First-principles data

1. a-InGaZnO<sub>4</sub> obtained at a quenching rate of 3 K ps⁻¹, O atom (bonded to 1 In, 1 Ga and 1 Zn; 3.08 Å from the defect) at an O vacancy holding one H (charge -1; as H on metal; the missing O was bonded to 1 In, 1 Ga and 2 Zn; nearest metals Ga at 1.2 Å, Ga at 1.7 Å, Ga at 2.8 Å, Zn at 3.0 Å and In at 3.3 Å): LAK on r2SCAN geometries (remark: such values missed their lab check; a learned potential made the glass; it may ionize in a larger cell; metals trap two of the electrons, and in HSE06 such forms are almost never as stable as charge +1) ¹⁷O QCC (C_Q) 4.95 MHz